compound & space group & method & elastic shear modulus [GPa] & Young's modulus [GPa] \\
\hline
B17 Ba3 O4 & Pmn2$_1$ & r²SCAN & 125 & 294 \\
Ni3Pd2 & R-3m & PBEsol & 88 & 232 \\
Hf1 N4 O4 Sc7 & Cmmm & r²SCAN & 147 & 356 \\
Mo1 O3 Zn1 & C2/c & r2SCAN+U & 74 & 199 \\
K1 Nb1 Te2 & R-3m & r²SCAN & 19 & 48 \\
B2 Co1 F1 N1 O6 & R3 & r2SCAN+U+rVV10 & 24 & 61 \\
Zn3TeO6 & C2/c & r²SCAN & 52 & 141 \\
Fe3 Ga1 K4 O8 & P2$_1$/c & r2SCAN+U & 29 & 74 \\
Ir1 Mn1 Rh1 & P4/mmm & r²SCAN & 138 & 346 \\
Pd1 V1 Zn6 & P4/mmm & PBEsol & 38 & 103 \\
Mg2 O4 V1 & I4$_1$/amd & r2SCAN+U & 54 & 146 \\
Fe6CoPt & R-3m & r²SCAN & 92 & 238 \\